Calculated properties

Crystal; System; Functional; Remark; Result
2×1-reconstructed Si(001) with all other surface sites terminated by Cl; reaction SiHCl3(g) → SiCl3* + H* (dissociative adsorption) at the two atoms of one dimer (bare Si and bare Si), 2.36 nm² cell; r2SCAN+rVV10; not checked against measurements; "ΔE_ads of the pre-reaction complex (negative when bound) -0.61 eV; final-state energy referenced to the separated reactants -2.24 eV"
F-terminated α-cristobalite SiO2(101) (4.9 F nm⁻²); "etch step (*O)2SiF2 + H2O(g) → (*O)SiF2(OH) + *OH (H2O breaking the Si-O back bond; once the site has reacted with 1 HF), 1.63 nm² cell"; r2SCAN+rVV10; not checked against measurements; "ΔE_ads prior to reaction (< 0 when bound) -0.33 eV; relative energy of the product (separated reactants = 0) -0.08 eV; energy change on forming the product from the separated reactants at the most favourable site identified -0.32 eV"